Computed values

## Hf1 S6 Zr2 in C2/m, monoclinic
r2SCAN meta-GGA results
formation energy: -1.8 eV per atom

## Cd1 N2 Si1 in I-42d, tetragonal
r2SCAN meta-GGA results
formation energy: -0.7 eV per atom

## Cr7 V1 in Pm-3, cubic
r2SCAN+rVV10 results
formation energy: 0.3 eV per atom

## LaScMo10 in I4/mmm
PET-OMAD-S (machine-learned potential) results
formation energy: 0.2 eV per atom